V3Os (Pm-3n): calculated and measured properties

Band gap: calculated: GGA-PBE 0.00 eV | experiment: 0 eV (Cr3Si type, a metal, no gap)